{"formula": "rutile GeO2", "sg": "P42/mnm", "xc": "DFT (PBE)", "calculated VBM–CBM gap [eV]": 1.6, "measured": "band gap = 4.68 eV (rutile)"}
{"formula": "trigonal CdZn5S4Se2", "sg": "No. 156", "case": "+0.8% uniaxial strain along [1-100]", "xc": "PBEsol+D3(BJ)", "calculated VBM–CBM gap [eV]": 1.1}